[DFT (r2SCAN)] CoGaIrTi (F-43m, No. 216): elastic stiffness C11 = 281 GPa, elastic stiffness C12 = 174 GPa, elastic stiffness C44 = 123 GPa
[DFT (r2SCAN)] Mg5PdIn2Ga2 (P4/mbm): imaginary dielectric function ε2 (interband only) at 3 eV = 10, imaginary dielectric function ε2 (interband only) at 5 eV = 2.4